## gas-phase reaction MoO2F → MoOF + O
PBE0-D3(BJ) results
remark: not checked against measurements
molar reaction enthalpy at 298 K: 589.5 kJ/mol
molar reaction entropy at 298 K, 1 bar: 141 J/(mol K)

## T-phase (P4mm) KNbO$_{3}$ (001) layer between two grounded Ag (001) contacts, 16 cation planes thick, ending in NbO2 below and KO above, fcc Ag strained to fit the film, abrupt single-domain model, polarized toward the top interface, at the interface that the polarization points away from
r2SCAN+rVV10 results
remark: not checked against measurements
N$_{contacts}$/A for O(film)–Ag(electrode): 12.7 per nm²
d$_{min}$(O_film–Ag_electrode): 2.45 Å
⟨d⟩ of O(film)–Ag(electrode) contacts: 2.46 Å
N$_{contacts}$/A for Nb(film)–Ag(electrode): 25.4 per nm²
d$_{min}$(Nb_film–Ag_electrode): 3.36 Å
⟨d⟩ of Nb(film)–Ag(electrode) contacts: 3.36 Å